First-principles data

With HSE06+D3(BJ)//r2SCAN+rVV10, we obtain for Zn adatom (single, isolated) on monolayer h-BN (unreacted with the surface) (remark: the same calculation in r2SCAN+rVV10 missed its lab check) a binding energy relative to the free atom (positive = bound) of 0.23 eV. Calculations on a single Cu adatom on TiN(111), with a full layer of O in the places of the next N, and H on one O in three (unreacted with the surface) with RPBE (remark: the same calculation in r2SCAN+rVV10 missed its lab check; the intact adatom is only metastable; an idealized termination) yield a binding energy relative to the free atom (positive = bound) of 0.49 eV. With RPBE, we obtain for a single Zn adatom on Ru(0001), with a quarter layer of O in hcp hollows (2×2) (unreacted with the surface) (remark: the same calculation in r2SCAN+rVV10 missed its lab check) a binding energy relative to the free atom (positive = bound) of 0.66 eV. Calculations on a single Mg adatom on bare Si(100), with buckled dimers (p(2×2)) (unreacted with the surface) with rev-vdW-DF2 (remark: the same calculation in r2SCAN+rVV10 missed its lab check; may include a change of the surface itself) yield a binding energy relative to the free atom (positive = bound) of 1.69 eV.